DFT results

The neutral point defect V_Te (site 6 of 8) in a sheet of Zr2TiPdTe8 (36-atom cell, chemical potentials of the pure elements) was studied in DFT (LDA) (remark: doubtful: it includes the strain energy of another functional's geometry), where its E_form equals 2.09 eV.
The (110) surface of cubic CaYPt2 (Fm-3m, #225) (4.9 Å thick layer) was studied in HSEsol, where its calculated band gap equals 0.00 eV.
hexagonal HfZrMoN3 (P63mc, #186) was studied in N12, where its near-Fermi-level density of states (DOS, window half-width ≈ 0.4 eV) equals 0.489 states/eV per atom.
Within DFT-PBEsol, rhombohedral Ag2MnSnBr6 (R-3, #148) is found to have an average electron effective mass of 1.02 m_e.